Computed values

[vdW-DF-cx] TlIF4 (P4/m): net magnetization = 0.00 μ_B/atom